Computed values

[r2SCAN] KLi2Bi3S6 (space group C2/m): theoretical bandgap energy = 1.6 eV
[r2SCAN+rVV10] CsGe2Cl5 (space group I4/mcm, No. 140): occupied Cl 3p band centre relative to the VBM = -2.02 eV
[r2SCAN] CaPtP2O7 (space group Imma, No. 74): cell volume per atom = 13 Å³/atom
[r2SCAN] G-lanthanum disilicate (space group P21/c, No. 14): bulk elastic modulus = 88 GPa